DFT results

HSE06 on r²SCAN geometries gives an In atom (bonded to 6 O at 2.06 to 2.51 Å) in amorphous indium-zinc oxide (2:1 In:Zn) (defect-free, quenched sample 1) (remark: such values missed their lab check, which had only other elements; a learned potential made the glass; the sign means little, as η is near 1) a quadrupole coupling C_Q of ¹¹⁵In of 205 MHz.
r2SCAN gives an In atom (bonded to 6 O at 2.07 to 2.49 Å) in amorphous mixed oxide of indium, gallium and zinc in the atomic proportions 2:1:2 (defect-free, quenched sample 3) (remark: such values missed their lab check, which had only other elements; a learned potential made the glass) a quadrupole coupling C_Q of ¹¹⁵In of -259 MHz and a field-gradient asymmetry η of 0.18.